Calculated properties

formula	symmetry	system	method	remark	result
baddeleyite-type hafnium oxide	-	O-site C (CO), O sublattice position coordinated by 4 Hf atoms, mean separation 2.20 Å, total spin magnetization 0 μB (charge state 0), 1 μB (charge state -1)	HSE06 + one-dimensional multiphonon theory	one charge is never the lowest (negative U); a lower electronic state was found; the carrier changes its orbital on the way; one vibration describes it poorly; from an extrapolated curve; near or past the s-wave limit, so it only shows fast capture; such values missed their lab check badly, and real capture can be far faster	direct non-radiative multiphonon capture cross-section for electrons at 300 K, defect initially in charge state 0 7.6e-15 cm²; direct non-radiative multiphonon capture cross-section for electrons at 150 K, defect initially in charge state 0 6.5e-15 cm²; direct non-radiative multiphonon capture cross-section for electrons at 450 K, defect initially in charge state 0 8e-15 cm²; nonradiative electron capture coefficient at 300 K, direct multiphonon emission, for a center initially in charge state 0 7.1e-08 cm³/s; activation energy of the electron capture cross-section near 300 K, charge state 0 0.01 eV
Ge (germanium)	-	C–vacancy pair (CGe–VGe), spin magnetic moments of 2 and 1 μB in charge states -2 and -3, respectively	DD-r2SCAN + one-dimensional multiphonon theory with HSE06 coupling	the spin is unsure; less sure for a partly filled level; depends on the cell's size; from an extrapolated curve; such values missed their lab check badly, and real capture can be far faster	direct non-radiative multiphonon capture cross-section for electrons at 300 K, defect initially in charge state -2 6.1e-17 cm²
m-zirconia	-	Zr-site Re (ReZr), spin magnetic moments of 1 and 2 μB in charge states +2 and +1, respectively	DD-r2SCAN + one-dimensional multiphonon theory with HSE06 coupling	the host also self-traps holes; from an extrapolated curve; such values missed their lab check badly, and real capture can be far faster	hole capture cross section by direct multiphonon emission at 300 K for the defect in charge state +1 7.6e-22 cm²
Si (silicon)	-	B-Zn pair (BSi–ZnSi), spin magnetic moments of 0 and 1 μB in charge states -1 and -2, respectively	HISS + one-dimensional multiphonon theory with HSE06 coupling	the pair isn't bound at some charges; such values missed their lab check badly, and real capture can be far faster	direct non-radiative multiphonon capture cross-section for electrons at 300 K, defect initially in charge state -1 2.5e-16 cm²
GaN (gallium nitride)	-	N-site Sb (SbN), spin magnetic moments of 1 and 2 μB in charge states +3 and +2, respectively	HSE06 + one-dimensional multiphonon theory	the spin is unsure; a lower electronic state was found; one vibration describes it poorly; the repulsion is overstated; such values missed their lab check badly, and real capture can be far faster	hole capture cross section by direct multiphonon emission at 300 K for the defect in charge state +2 2.9e-23 cm²; hole capture cross section by direct multiphonon emission at 450 K for the defect in charge state +2 3.8e-21 cm²; hole capture coefficient C$_p$ at 300 K by direct multiphonon capture, initial charge state +2 2.9e-16 cm³/s; activation energy of the hole capture cross section near 300 K for charge state +2 0.37 eV
4H-silicon carbide	-	interstitial H atom (H$_\text{i}$), total magnetic moment 1 μB for q = 0 and 0 μB for q = -1, metastable configuration at q = -1	r2SCAN + one-dimensional multiphonon theory with HSE06 coupling	one charge is never the lowest (negative U); such values missed their lab check badly, and real capture can be far faster	direct non-radiative multiphonon capture cross-section for electrons at 300 K, defect initially in charge state 0 7.1e-19 cm²
beta-gallium oxide	-	O-site As (AsO), 3-coordinate O site, mean O–Ga bond length 1.91 Å, spin-only moments 0 μB (charge +3) and 1 μB (charge +2), charge +3 in a higher-lying local minimum	DD-r2SCAN + one-dimensional multiphonon theory with HSE06 coupling	it has rearranged away from the named sites; a lower electronic state was found; one charge is never the lowest (negative U); the carrier changes its orbital on the way; from an extrapolated curve; near or past the s-wave limit, so it only shows fast capture; such values missed their lab check badly, and real capture can be far faster	direct non-radiative multiphonon capture cross-section for electrons at 300 K, defect initially in charge state +3 1.2e-13 cm²
InGaZnO$_4$ (IGZO)	No. 10	Ga-site Os (OsGa), cation-ordered structure, total magnetic moment 1 μB for q = +2 and 0 μB for q = +1	HSE06 + one-dimensional multiphonon theory	the spin is unsure; other routes probably dominate; such values missed their lab check badly, and real capture can be far faster	direct non-radiative multiphonon capture cross-section for electrons at 300 K, defect initially in charge state +2 9.3e-17 cm²; direct non-radiative multiphonon capture cross-section for electrons at 150 K, defect initially in charge state +2 2e-16 cm²; direct non-radiative multiphonon capture cross-section for electrons at 450 K, defect initially in charge state +2 5.7e-17 cm²; nonradiative electron capture coefficient at 300 K, direct multiphonon emission, for a center initially in charge state +2 2.2e-09 cm³/s; activation energy of the electron capture cross-section near 300 K, charge state +2 -0.03 eV